First-principles data

crystal & space group & case & method & remark & result \\
\hline
unsupported ultrathin film of alpha-phase Al$_2$O$_3$ (corundum, R$\bar{3}$c) consisting of 8 cation layers parallel to (01$\bar{1}$2) & - & orientation given for a 4.8 × 4.8 × 13.0 Å bulk cell, uncapped film at its equilibrium in-plane lattice constants, areas referred to the as-cut film & one-shot HSE06 on r2SCAN+rVV10 orbitals and geometries & not checked against measurements; the k-mesh can miss a band edge & mean electron affinity χ of the two faces, referenced to the bulk conduction band minimum -0.05 eV \\
amorphous gallium-zinc oxide (1:5 Ga:Zn) & - & Ga atom (neighbours O at 1.79, 1.84 and 1.85 Å; nearest metal Zn at 2.94 Å; 1.78 Å from the defect) with the most spin in its sphere at an O vacancy (charge +1; the missing O was bonded to 1 Ga and 2 Zn; nearest metals Ga at 1.8 Å, Zn at 1.9 Å, Zn at 2.0 Å, Zn at 3.2 Å and Ga at 3.2 Å) & LAK on r2SCAN geometries & a learned potential made the glass; this form is never the stable one in HSE06 & s-orbital spin population in the atom's PAW sphere 0.027 electrons; atomic p spin population (PAW sphere) 0.052 electrons; on-site d spin population (PAW sphere) 0.014 electrons \\
reaction Rh(CH2CHCH2)3(g) + 9/2 N2H4(g) → Rh(s) + 6 HCN(g) + 15/2 H2(g) + 3/2 N2(g) + 3 CH4(g) & - & - & ωB97M(2) with measured sublimation enthalpies & the same calculation in ωB97M-V missed its lab check & ΔH_298K for the reaction -0.70 eV \\
amorphous In-Ga-Zn oxide (In:Ga:Zn = 2:1:2) & - & O atom (bonded to 2 In and 2 Zn at 1.96 to 2.17 Å), defect-free, quenched sample 1 & LAK on r2SCAN geometries & such values missed their lab check; a learned potential made the glass & ¹⁷O QCC (C_Q) 1.78 MHz \\
one added water molecule (whole or as two hydroxyls) in amorphous InGaZnO4 (cooled at 270 K/ps) & - & at a site beside a void where it rests at charge 0 as two hydroxyls, with O bonded to Ga at 1.88 Å, In at 2.14 Å, and O bonded to Ga at 1.90 Å, In at 2.24 Å, Fermi level at the conduction band minimum, against water vapour & HSE06 hybrid DFT & a learned potential made the glass; not checked against measurements, and a related check on crystals missed; without dispersion; one site in one model; includes a lasting rearrangement of the glass & E$_{form}$, charge state 0 -1.22 eV \\
niobium carbide (NbC) & Fm$\bar{3}$m, No. 225 & vacancy-assisted Mo migration, substituting for Nb, as a complex with a vacant Nb site & HSE06 on r2SCAN geometries & not checked against measurements; a hybrid on so coarse a k-mesh is unreliable in a metal; activation energies built on it missed their lab check & 3D migration barrier 4.53 eV \\
N at the Σ13 (31$\bar{4}$0) symmetric tilt grain boundary about [0001] in hcp Ru & - & energetically preferred site, 0.83 nm² of boundary area per solute atom & r2SCAN meta-GGA & - & smallest N-Ru spacing around the N solute 1.97 Å; Bader charge on the N solute atom -1.02 e; atomic volume of the N solute (Voronoi) 9.7 Å^3 \\
pristine Mo(110) & - & reaction BuPO3H2 → PC4H11O2* + O* (BuPO3H2 = butylphosphonic acid), A = 1.12 nm², P = 10 Pa & transition-state theory on optB88-vdW//r2SCAN+rVV10 & r2SCAN+rVV10 missed its lab check on sticking probabilities; with estimated vibrations & log10 of the rate constant from the adsorbed state in s⁻¹ at 250 °C 6.2 \\
a shorted capacitor of polar (Pca21) Hf0.5Zr0.5O2 (001) between Rh(110) electrodes & - & 8 cation planes thick, ordered alloy, fcc Rh strained to fit the film, abrupt single-domain model, polarization counted from cubic fluorite & PBEsol on r2SCAN+rVV10 geometries & the same calculation in r2SCAN+rVV10 missed its lab check; includes any change in the interface's bonding & change in electron Schottky barrier height on polarization reversal (P away from minus toward the electrode) -0.10 eV \\
zinc bromide (ZnBr$_2$) & I4$_1$/acd, No. 142 & - & rev-vdW-DF2 & not checked against measurements & E$_f$ (from solid Zn and Br₂ gas) -1.09 eV atom⁻¹ \\
otherwise H-terminated Si(110) & - & reaction P(SiH3)3(g) → P(SiH3)2* + SiH3* (dissociative adsorption) at two bonded surface atoms (bare Si and bare Si), 1.25 nm² surface cell & transition-state theory on HSE06-D3(BJ)//r2SCAN+rVV10 & r2SCAN+rVV10 missed its lab check on barriers & log10 k (s⁻¹) for barrier crossing from the adsorbed state, 400 °C 11.5; log10 k (s⁻¹) for barrier crossing from the adsorbed state, 600 °C 11.8; log10 k (s⁻¹) for barrier crossing from the adsorbed state, 800 °C 11.9; log10 k (s⁻¹) for barrier crossing from the adsorbed state, 1000 °C 12.1 \\
NH$_2$/NH-terminated amorphous Si$_3$N$_4$ (4.3 NH$_2$/nm², 4.3 NH/nm²) & - & reaction N-H* + Hf(MeCp)2Me2 → N-Hf(MeCp)Me2* + MeCpH (Hf(MeCp)2Me2 = dimethylbis(methylcyclopentadienyl)hafnium), 2.33 nm² supercell & rev-vdW-DF2//r2SCAN+rVV10 & r2SCAN+rVV10 missed its lab check on barriers; its edge-sharing tetrahedra may be unusually reactive; one patch of a glass that a learned potential made; the slab has a lower form & E$_a$ from the adsorbed state 1.84 eV; apparent activation energy relative to the separated reactants 1.09 eV \\
amorphous SiO2 with 4.1 OH per nm² & - & reaction O-H* + O-GaMe2* → (O)2GaMe* + CH4 (later ligand exchange; following O-H* + GaMe3 → O-GaMe2* + CH4; the grafted Ga is bonded to one O and one OH of the surface), 1.45 nm² cell & RPBE//r2SCAN+rVV10 & r2SCAN+rVV10 missed its lab check on barriers; one patch of a glass that a learned potential made & barrier height 1.24 eV; reverse reaction barrier relative to the adsorbed product state 1.58 eV \\
second transition state in the aqueous cleavage of the Ge-H bond of Ge(GeH3)(OH)2-H (a cluster model of germanium) by HF & - & 3 further explicit waters, etchant at 1 mol/L, associative path; at this point: Ge-H breaks and H transfer & ωB97M-V/SMD//B3LYP-D4 & - & Ge-H Wiberg bond order (bond to the leaving group) 0.35; IAO partial charge of the central Ge 1.27 e; IAO atomic charge on the departing H atom -0.22 e \\
PH$_3$* on bixbyite In$_2$O$_3$(111) fluorinated with 3.4 bridging F per nm² & - & non-dissociative adsorption, θ = 0.56 nm⁻² & ωB97M-V//r2SCAN+rVV10 & not checked against measurements & binding energy to the surface (negative if bound) -0.80 eV \\
wurtzite AlN with Zn on 12.5% of the cation sites and Sn on 12.5% of the cation sites & - & stress-free, one quasi-random Al36Zn6Sn6N48 cell, single domain & r2SCAN+rVV10 & - & clamped-ion piezoelectric coefficient e33 -0.52 C/m²; ionic contribution to the piezoelectric coefficient e33 1.98 C/m²; C33 (clamped-ion) 446 GPa \\
RuSi & Pm-3m & Ru on Si's site paired with one Si vacancy & r2SCAN meta-GGA & not checked against measurements; uses lower magnetic states in which it wasn't relaxed & activation volume for migration 3.1 Å^3; effective attempt frequency ν* from the Vineyard formula 6.4 THz; modulus of the transition state's imaginary vibrational frequency 2.9 THz \\
isolated Ar⁰–W⁰ atom pair & - & lowest electronic state found, unrestricted calculation & scalar-relativistic r2SCAN & - & expectation value of S² at a separation of 0.7 Å 2.01; expectation value of S² at a separation of 0.8 Å 2.01; expectation value of S² at a separation of 0.9 Å 2.02; expectation value of S² at a separation of 1 Å 2.01; expectation value of S² at a separation of 1.1 Å 0.00; expectation value of S² at a separation of 1.2 Å 2.01 \\
SiO2 on Si(001) (model 2) & - & O atom (bonded to 2 Si at 1.61 to 1.62 Å with an angle of 124°; 5.0 Å into the amorphous SiO2 from the interface) in a stack & HSE06 hybrid DFT & one small model of the interface & ground-state intrinsic atomic orbital charge q$_{IAO}$ of O -0.92 e \\
amorphous oxide with a metal composition of In:Ga:Zn = 3:2:1 & - & Ga atom (bonded to 6 O at 1.92 to 2.17 Å), non-defective cell, melt-quench realization 2 & HSE06 on r2SCAN geometries & such values missed their lab check; a learned potential made the glass & gallium-71 quadrupolar coupling C_Q -7.0 MHz \\
amorphous oxide with a metal composition of In:Ga:Zn = 2:2:1 & - & O atom (bonded to 2 In and 1 Ga at 1.84 to 2.19 Å), non-defective cell, melt-quench realization 5 & LAK on r2SCAN geometries & such values missed their lab check; a learned potential made the glass & ¹⁷O QCC (C_Q) -3.16 MHz \\
gas-phase reaction Fe(iPr-amd)2 + HF → FeF(iPr-amd) + HiPr-amd & - & iPr-amd: N,N'-diisopropylacetamidinato & ωB97M-V//PBE0-D3(BJ) & not checked against measurements & reaction enthalpy at 298 K -6.9 kJ mol⁻¹; reaction Gibbs energy, Δ$_r$G, at T = 298 K and p = 1 bar -27 kJ mol⁻¹; reaction Gibbs energy, Δ$_r$G, at T = 500 K and p = 1 bar -43 kJ mol⁻¹; reaction Gibbs energy, Δ$_r$G, at T = 700 K and p = 1 bar -58 kJ mol⁻¹ \\
lone Ru adatom on the Ge-alloyed Cu(100) surface, with Ge in 25% of top-layer sites & - & - & DFT (PBEsol) & not checked against measurements; a lower route may have been missed; the adatom is metastable, as it's lower once it enters or rearranges the surface; functionals disagree on its spin; the added element's arrangement is assumed & minimum activation energy for surface diffusion by hopping 0.987 eV; exchange diffusion barrier with a surface atom 0.190 eV \\
substrate-free HfO$_2$ film with a thickness of 6 cation layers, cut parallel to the (100) plane of the polar Pca21 crystal & - & polar axis c, 1×2 cell, bare, doped with 1 Si for Hf per 51 Å² cell, dopants in the second cation layer & one-shot HSE06 on r2SCAN+rVV10 orbitals and geometries & not checked against measurements; the doped film is only metastable; the k-mesh can miss a band edge & IP (surface near the dopants) 8.25 eV; ionization potential on the side away from the dopants 8.45 eV; χ (dopant-side surface) 2.70 eV; EA (far face) 2.90 eV; calculated E$_{gap}$ (counting any surface states) 5.55 eV \\